Computed values

Task: estimate the rev-vdW-DF2 result for Ag4AuSn (C2).
Answer: cell volume per atom 18.2 Å^3/atom